Simulation summary

formula & space group & system & functional & result & measured \\
\hline
rock-salt NbC & Fm3̄m & (001) surface, 4.5 Å film & RPBE & work function φ 3.2 eV & NbC (Fm-3m): work function = 3.8 eV \\
Ni3In2Bi2 & C2/m & - & DFT-r2SCAN & near-Fermi-level density of states (DOS, window half-width ≈ 0.2 eV) 0.509 states/eV per atom & - \\